Simulation summary

Formula  Symmetry  System  Method  Remark  Conduction band minimum below the vacuum level [eV]
FeWO4Cl  P4/nmm  sheet, 2 layers  r²SCAN+rVV10  not the ground state  6.59
orthorhombic SnGe2  #74  (110) surface plane, 11.9 Å thick hydrogen-passivated film  HSE06  -  3.52
RbAgC2  P4/mmm  (110) surface, 18.9 Å film  MS-PBEl  -  2.12
orthorhombic Ag2SiTe3  #36  (010) surface plane, 3.8 Å slab  mTASK  -  3.34
monoclinic HfSSe  #12  atomically thin sheet, layer count 5  vdW-DF-cx  -  5.28
rhombohedral niobium(III) oxide  #148  (0001) surface plane, 9.6 Å slab  vdW-DF3-opt2  -  4.67
orthorhombic SnPtO4  #65  (100) surface plane, 9.8 Å slab  HSE06  -  7.46
rhombohedral LiAuH2  #166  (11-20) surface plane, 4.7 Å slab  mTASK  -  1.69
orthorhombic Sr2PtH6  #64  (110) surface plane, 7.7 Å slab  r2SCAN  -  1.70
monoclinic CdHgZnSe3  #8  (010) surface plane, 6.3 Å slab  optB86b-vdW  -  4.45
Sr3CaS4  P4/mmm  (110) surface, 5.9 Å film  HSE06  -  1.45
KTiS2  R3m  (11-20) surface, 7.1 Å film  r2SCAN  -  1.84